At the r2SCAN+rVV10 level, CsSrPSeS3 (Pnma) shows a formation enthalpy of -1.36 eV per atom. At the DFT-PBEsol level, NaSrPt (Pnma) shows a formation enthalpy of -0.39 eV per atom. At the DFT (r2SCAN) level, ScMgRhPt (P4/nmm) shows a formation enthalpy of -1.01 eV per atom. According to DFT (r2SCAN), SrCa2N2 (P-3m1) has a formation enthalpy of -0.82 eV per atom. At the DFT (r2SCAN) level, matlockite-type calcium hydride bromide shows a formation enthalpy of -1.53 eV per atom. At the r2SCAN+rVV10 level, titanium(II) oxide (Pm-3m) shows a formation enthalpy of -2.71 eV per atom. In experiments on TiO (Fm-3m), the formation enthalpy is -518.4 kJ/mol (298 K, nonstoichiometric compound). At the hybrid DFT (HSE06) level, BaInGeH (P3m1) shows a formation enthalpy of -0.51 eV per atom. According to DFT (r2SCAN), YNi4In (F-43m) has a formation enthalpy of -0.36 eV per atom. At the r2SCAN+rVV10 level, GaNbTe (P4/nmm) shows a formation enthalpy of -0.41 eV per atom. According to DFT (r2SCAN), AuSbTe (C2/m) has a formation enthalpy of -0.10 eV per atom. According to rev-vdW-DF2, Na2BaH3Cl (I4mm) has a formation enthalpy of -0.83 eV per atom. At the DFT-PBEsol level, LiBeGe (F-43m) shows a formation enthalpy of -0.04 eV per atom. According to DFT (r2SCAN), Ba2ZnF6 (I4/mmm) has a formation enthalpy of -3.66 eV per atom. According to DFT (r2SCAN), PdAsS (Pca2_1) has a formation enthalpy of -0.40 eV per atom. According to r2SCAN+rVV10, thallium tetrachloroaurate (C2/c) has a formation enthalpy of -0.75 eV per atom. According to DFT (r2SCAN), CsClF (I4/mmm) has a formation enthalpy of -2.01 eV per atom.